Computed values

| compound | symmetry | theory | theoretical smallest valence-to-conduction band gap at the same k-point [eV] |
|---|---|---|---|
| Ca2SeSO6 | #31 | HSE06@PBE | 5.954 |